First-principles data

* cubic PbGe (F-43m, No. 216), neutral missing Pb atom, 32-atom cell: GGA-PBEsol (remark: doubtful) electronic DOS in a window of about ±0.4 eV centered on the Fermi energy 0.406 states/eV per atom